* alpha-quartz silicon(IV) oxide [P3_221], boron incorporated on the silicon sublattice complexed with phosphorus incorporated on the silicon sublattice, μ_tot(q = -1) = 1 μB, μ_tot(q = -2) = 0 μB, q = -2 in a metastable atomic configuration: HISS (remark: one charge is never the lowest (negative U); the pair isn't bound at some charges; such values missed their lab check) PL FWHM (0 K, hole capture, initial charge -2) 0.68 eV
* tetragonal ordered AlSb0.5As0.5 [P-4m2], beryllium incorporated on the aluminum sublattice, chemically ordered alloy: DD-RSH-CAM (remark: this method missed its lab check) highest thermodynamically stable charge state 0.00 e, minimum stable charge q_min -1 e
* zinc-blende boron nitride, titanium incorporated on the boron sublattice complexed with a boron vacancy, in the lowest-lying minimum on its diffusion path: DFT-PBEsol (remark: not checked against measurements) lowest eigenvalue of the elastic dipole tensor in charge state -2, with the Fermi level at the VBM (positive for lattice expansion) 6.3 eV, middle principal elastic dipole moment at charge -2, Fermi level at VBM (sign convention: positive expands the crystal) 32.7 eV, P1 in the -2 charge state for EF = Ev (elastic dipole principal values ordered P1 ≥ P2 ≥ P3, positive for dilatation of the crystal) 41.1 eV
* vacancy-mediated diffusion of substitutional Pd paired with a vacancy on the Ni sublattice along the Σ3 (112)[1-10] symmetric tilt boundary of CsCl-type NiAl: RPBE (remark: not checked against measurements) defect segregation energy with respect to bulk NiAl (negative = bound) -0.24 eV
* bare α-Al2O3(0001), surface O atom (bonded to 3 Al, and to Si of the adsorbate; 0.2 Å below the adsorbate-free surface's top heavy atom) beside the adsorbed product of the step SiCl3* → SiCl2* + Cl* (earlier: Si2Cl6 dissociates at its bond to SiCl3; SiCl3 = trichlorosilyl), coverage 0.73 per nm²: PBEsol ΔSCF on r2SCAN+rVV10 geometries (remark: its lab check passed, but had no case like this; the product may have lower forms) O 1s core ionization energy (relative to the vacuum level of the surface with no adsorbate, calibrated using one experimental peak) 537.58 eV, binding energy offset of the oxygen 1s photoemission peak from the substrate's own peak 2.12 eV
* C49-TiSi2(021), Si-terminated, with one Si at 5.4 Å depth replaced by H, axes a < c < b, H sits at the side of the vacancy, whose formation is included: rev-vdW-DF2 (remark: this method missed its lab check on pure metals; the real surface would probably be partly covered by its own adatoms) replacement energy of Si by H, with ½ H2(g) as the H source and solid Si as the Si reservoir 1.47 eV
* substitutional nitrogen impurity (N_O) in amorphous InGaZnO4 prepared by melt quenching at 270 K/ps, averaged over sites: DD-PBE0 (remark: a learned potential made the glass; not checked against measurements, and a related check on crystals missed; a single hole may be bound too weakly) effective Hubbard correlation energy U of the defect -0.12 eV
* monoclinic HfO2 [P21/c], Si on Hf's site next to Zr on Hf's site, charge 0: DFT-r2SCAN (remark: such values missed their lab check) initial-state O 1s core-level binding energy shift relative to the pristine crystal for an atom 1.0 Å from the defect center 0.21 eV, initial-state O 1s core-level binding energy shift relative to the pristine crystal for an atom 1.6 Å from the defect center -0.49 eV, initial-state ΔEB(O 1s), defective minus perfect crystal, for a single atom 2.7 Å from the defect centre (lower signed value of 2 site types there) -0.09 eV, initial-state chemical shift of the oxygen 1s binding energy, referenced to the perfect lattice, for the atom with the higher value of 2 distinct kinds lying 2.7 Å from the centre of the defect 0.58 eV, initial-state ΔEB(O 1s), defective minus perfect crystal, for a single atom 2.9 Å from the defect centre (lower signed value of 2 site types there) 0.17 eV, initial-state chemical shift of the oxygen 1s binding energy, referenced to the perfect lattice, for the atom with the higher value of 2 distinct kinds lying 2.9 Å from the centre of the defect 0.58 eV